{"compound": "amorphous InGaO_x (In/Ga = 2/1)", "system": "Ga atom (bonded to 4 O at 1.83 to 1.92 Å), quenched sample no. 1, free of defects", "method": "LAK on r²SCAN geometries", "remark": "such values missed their lab check; a learned potential made the glass", "quadrupole coupling C_Q of ⁷¹Ga [MHz]": 15.3}
{"compound": "amorphous Ga-Zn oxide (Ga:Zn = 1:2)", "system": "Ga atom (bonded to 4 O at 1.80 to 1.90 Å) (the higher in coupling of 2 such), defect-free, quenched sample 1", "method": "HSE06 on r²SCAN geometries", "remark": "such values missed their lab check; a learned potential made the glass; the sign means little, as η is near 1", "quadrupole coupling C_Q of ⁷¹Ga [MHz]": 16.6}
{"compound": "amorphous InGaZnO4", "system": "Ga atom (bonded to 4 O; 3.39 Å from the defect) at interstitial H (charge -1; as a hydroxyl; nearest metals Ga at 2.6 Å, Zn at 2.6 Å, Zn at 2.7 Å, In at 3.0 Å and Ga at 3.2 Å)", "method": "LAK on r²SCAN geometries", "remark": "such values missed their lab check; a learned potential made the glass; it may ionize in a larger cell; metals trap two of the electrons, and in HSE06 such forms are almost never as stable as charge +1; includes a lasting rearrangement of the glass", "quadrupole coupling C_Q of ⁷¹Ga [MHz]": 13.4}
{"compound": "amorphous 3:1:2 indium-gallium-zinc oxide", "system": "Ga atom (bonded to 4 O; 3.70 Å from the defect) at an O vacancy holding one H (charge +1; as H on metal; the missing O was bonded to 3 In and 1 Zn; nearest metals Zn at 1.8 Å, In at 2.1 Å, In at 2.5 Å, In at 2.6 Å and Zn at 3.6 Å)", "method": "DFT (r2SCAN)", "remark": "such values missed their lab check; a learned potential made the glass", "quadrupole coupling C_Q of ⁷¹Ga [MHz]": 12.2, "field-gradient asymmetry η": 0.69}
{"compound": "amorphous GaZnO_x (Ga/Zn = 2/1)", "system": "Ga atom (bonded to 4 O; 3.21 Å from the defect) at an O vacancy holding one H (charge -1; as H on metal; the missing O was bonded to 2 Ga and 2 Zn; nearest metals Ga at 1.1 Å, Ga at 1.7 Å, Zn at 2.5 Å, Ga at 3.2 Å and Zn at 3.4 Å)", "method": "HSE06 on r²SCAN geometries", "remark": "such values missed their lab check; a learned potential made the glass; metals trap two of the electrons, and in HSE06 such forms are almost never as stable as charge +1; includes a lasting rearrangement of the glass", "quadrupole coupling C_Q of ⁷¹Ga [MHz]": 15.0}
{"compound": "amorphous Ga2O3", "system": "Ga atom (with a share of the trapped electrons; neighbours O at 1.90, 1.92 and 1.95 Å; nearest metal Ga at 2.51 Å; 1.22 Å from the defect) at an O vacancy (charge 0; the missing O was bonded to 3 Ga; nearest metals Ga at 1.2 Å, Ga at 1.9 Å, Ga at 2.5 Å, Ga at 3.3 Å and Ga at 3.4 Å)", "method": "HSE06 on r²SCAN geometries", "remark": "such values missed their lab check; a learned potential made the glass; includes a lasting rearrangement of the glass", "quadrupole coupling C_Q of ⁷¹Ga [MHz]": -20.2, "field-gradient asymmetry η": 0.68}
{"compound": "amorphous In-Ga-Zn oxide (In:Ga:Zn = 2:2:1)", "system": "Ga atom (bonded to 4 O; 3.98 Å from the defect) at interstitial H (charge -1; as H on metal; nearest metals In at 1.9 Å, In at 2.0 Å, Ga at 2.6 Å, Ga at 3.1 Å and In at 3.1 Å)", "method": "DFT (r2SCAN)", "remark": "such values missed their lab check; a learned potential made the glass; usually not the lowest form at this charge", "quadrupole coupling C_Q of ⁷¹Ga [MHz]": -12.9, "field-gradient asymmetry η": 0.53}
{"compound": "amorphous In-Ga-Zn oxide (In:Ga:Zn = 5:1:3)", "system": "Ga atom (bonded to 4 O; 2.45 Å from the defect) at interstitial H (charge -1; as a hydroxyl; nearest metals Ga at 2.4 Å, Ga at 2.5 Å, In at 2.6 Å, Zn at 3.0 Å and In at 3.1 Å)", "method": "LAK on r²SCAN geometries", "remark": "such values missed their lab check; a learned potential made the glass; it may ionize in a larger cell; metals trap two of the electrons, and in HSE06 such forms are almost never as stable as charge +1; includes a lasting rearrangement of the glass; the sign means little, as η is near 1", "quadrupole coupling C_Q of ⁷¹Ga [MHz]": -16.3}
{"compound": "amorphous 2:3:1 indium-gallium-zinc oxide", "system": "Ga atom (bonded to 4 O; 3.55 Å from the defect) at an O vacancy (charge 0; the missing O was bonded to 1 In and 2 Ga; nearest metals Ga at 1.5 Å, Ga at 1.5 Å, In at 2.3 Å, Ga at 2.7 Å and Ga at 3.5 Å)", "method": "DFT (r2SCAN)", "remark": "such values missed their lab check; a learned potential made the glass", "quadrupole coupling C_Q of ⁷¹Ga [MHz]": -23.1, "field-gradient asymmetry η": 0.79}
{"compound": "amorphous GaZnO_x (Ga/Zn = 5/1)", "system": "Ga atom (bonded to 4 O; 2.32 Å from the defect) at an O vacancy holding one H (charge +1; as H on metal; the missing O was bonded to 3 Ga; nearest metals Ga at 2.0 Å, Ga at 2.4 Å, Ga at 2.5 Å, Ga at 3.1 Å and Zn at 3.5 Å)", "method": "DFT (r2SCAN)", "remark": "such values missed their lab check; a learned potential made the glass", "quadrupole coupling C_Q of ⁷¹Ga [MHz]": -30.7, "field-gradient asymmetry η": 0.78}
{"compound": "amorphous InGaO_x (In/Ga = 1/1)", "system": "Ga atom (with a share of the trapped electrons; neighbours O at 1.84, 1.94 and 2.07 Å; nearest metal Ga at 2.45 Å; 1.44 Å from the defect) at an O vacancy (charge 0; the missing O was bonded to 1 In and 2 Ga; nearest metals Ga at 1.4 Å, Ga at 1.6 Å, In at 2.6 Å, In at 3.8 Å and In at 3.9 Å)", "method": "LAK on r²SCAN geometries", "remark": "such values missed their lab check; a learned potential made the glass", "quadrupole coupling C_Q of ⁷¹Ga [MHz]": -40.0, "field-gradient asymmetry η": 0.57}
{"compound": "amorphous In-Ga-Zn oxide (In:Ga:Zn = 1:3:2)", "system": "Ga atom (bonded to 4 O; 3.00 Å from the defect) at interstitial H (charge -1; as H on metal; nearest metals Ga at 1.6 Å, Zn at 1.8 Å, Ga at 3.0 Å, Ga at 3.3 Å and Zn at 3.4 Å)", "method": "HSE06 on r²SCAN geometries", "remark": "such values missed their lab check; a learned potential made the glass; usually not the lowest form at this charge", "quadrupole coupling C_Q of ⁷¹Ga [MHz]": 20.8}
{"compound": "amorphous GaZnO_x (Ga/Zn = 1/1)", "system": "Ga atom (neighbours O at 1.82, 1.86 and 1.88 Å; H at 1.57 Å; nearest metal Zn at 3.04 Å; 1.57 Å from the defect) at interstitial H (charge -1; as H on metal; nearest metals Ga at 1.6 Å, Ga at 2.2 Å, Ga at 3.0 Å, Zn at 3.1 Å and Zn at 3.3 Å)", "method": "DFT (r2SCAN)", "remark": "such values missed their lab check; a learned potential made the glass; usually not the lowest form at this charge", "quadrupole coupling C_Q of ⁷¹Ga [MHz]": 13.3, "field-gradient asymmetry η": 0.46}
{"compound": "amorphous In-Ga-Zn oxide (In:Ga:Zn = 1:1:2)", "system": "Ga atom (bonded to 4 O at 1.80 to 1.92 Å) (the lower in coupling of 2 such), defect-free, quenched sample 2", "method": "HSE06 on r²SCAN geometries", "remark": "such values missed their lab check; a learned potential made the glass", "quadrupole coupling C_Q of ⁷¹Ga [MHz]": 23.9}
{"compound": "amorphous InGaO_x (In/Ga = 1/5)", "system": "Ga atom (bonded to 4 O at 1.83 to 1.89 Å) (the 2nd highest in coupling of 3 such), quenched sample no. 1, free of defects", "method": "LAK on r²SCAN geometries", "remark": "such values missed their lab check; a learned potential made the glass", "quadrupole coupling C_Q of ⁷¹Ga [MHz]": 8.9}
{"compound": "amorphous 1:2:1 indium-gallium-zinc oxide", "system": "Ga atom (bonded to 4 O; 3.42 Å from the defect) at interstitial H (charge +1; as a hydroxyl; nearest metals In at 2.7 Å, Ga at 2.9 Å, In at 2.9 Å, Ga at 3.2 Å and Ga at 3.3 Å)", "method": "DFT (r2SCAN)", "remark": "such values missed their lab check; a learned potential made the glass; includes a lasting rearrangement of the glass", "quadrupole coupling C_Q of ⁷¹Ga [MHz]": 9.6, "field-gradient asymmetry η": 0.19}
{"compound": "amorphous 1:3:6 indium-gallium-zinc oxide", "system": "Ga atom (bonded to 4 O; 3.88 Å from the defect) at interstitial H (charge -1; as a hydroxyl; nearest metals Zn at 2.3 Å, Zn at 2.4 Å, Ga at 2.4 Å, Zn at 2.7 Å and Zn at 2.9 Å)", "method": "DFT (r2SCAN)", "remark": "such values missed their lab check; a learned potential made the glass; metals trap two of the electrons, and in HSE06 such forms are almost never as stable as charge +1", "quadrupole coupling C_Q of ⁷¹Ga [MHz]": -11.9, "field-gradient asymmetry η": 0.62}
{"compound": "amorphous InGaO_x (In/Ga = 1/2)", "system": "Ga atom (bonded to 4 O; to 5 O without the defect; 2.19 Å from the defect) at an O vacancy (charge 0; the missing O was bonded to 2 In and 2 Ga; nearest metals Ga at 1.8 Å, In at 1.8 Å, Ga at 2.2 Å, In at 2.8 Å and Ga at 3.5 Å)", "method": "LAK on r²SCAN geometries", "remark": "such values missed their lab check; a learned potential made the glass; includes a lasting rearrangement of the glass; the sign means little, as η is near 1", "quadrupole coupling C_Q of ⁷¹Ga [MHz]": 14.3}
{"compound": "amorphous 1:4:1 indium-gallium-zinc oxide", "system": "Ga atom (bonded to 4 O and 1 H; to 5 O without the defect; 1.90 Å from the defect) at an O vacancy holding one H (charge -1; as H on metal; the missing O was bonded to 3 Ga; nearest metals Ga at 1.8 Å, Ga at 2.0 Å, Ga at 2.3 Å, In at 2.8 Å and Ga at 2.9 Å)", "method": "DFT (r2SCAN)", "remark": "such values missed their lab check; a learned potential made the glass; metals trap two of the electrons, and in HSE06 such forms are almost never as stable as charge +1; includes a lasting rearrangement of the glass", "quadrupole coupling C_Q of ⁷¹Ga [MHz]": -21.8, "field-gradient asymmetry η": 0.36}